Formula; System; Functional; Remark; Result
In2O3 (amorphous); In atom (bonded to 6 O at 2.09 to 2.46 Å), sample 7, generated by quenching, no defect introduced; LAK on r2SCAN geometries; "such values missed their lab check, which had only other elements; a learned potential made the glass"; quadrupole coupling constant C_Q of ¹¹⁵In -98 MHz
In-Ga-O in the amorphous phase (In:Ga at. ratio 3:1); "In atom (bonded to 5 O; to 6 O without the defect; 2.52 Å from the defect) at an O vacancy (charge +2; the missing O was bonded to 3 In and 1 Ga; nearest metals In at 2.2 Å, Ga at 2.2 Å, In at 2.3 Å, In at 2.5 Å and In at 3.3 Å)"; r2SCAN; "such values missed their lab check, which had only other elements; a learned potential made the glass; the structure isn't a minimum in HSE06"; "quadrupole coupling constant C_Q of ¹¹⁵In 330 MHz; electric field gradient asymmetry parameter 0.39"
amorphous In-Ga oxide (In:Ga = 2:1); "In atom (bonded to 5 O; 3.59 Å from the defect) at an O vacancy (charge 0; the missing O was bonded to 2 In and 1 Ga; nearest metals In at 1.9 Å, In at 2.1 Å, Ga at 2.2 Å, In at 3.6 Å and In at 3.6 Å)"; r2SCAN; "such values missed their lab check, which had only other elements; a learned potential made the glass; it may ionize in a larger cell"; "quadrupole coupling constant C_Q of ¹¹⁵In -264 MHz; electric field gradient asymmetry parameter 0.85"
In-Zn-O in the amorphous phase (In:Zn at. ratio 5:1); "In atom (bonded to 5 O; 3.75 Å from the defect) at an O vacancy (charge 0; the missing O was bonded to 2 In and 1 Zn; nearest metals Zn at 1.7 Å, In at 2.1 Å, In at 2.5 Å, Zn at 2.7 Å and In at 3.0 Å)"; r2SCAN; "such values missed their lab check, which had only other elements; a learned potential made the glass; it may ionize in a larger cell"; "quadrupole coupling constant C_Q of ¹¹⁵In 231 MHz; electric field gradient asymmetry parameter 0.79"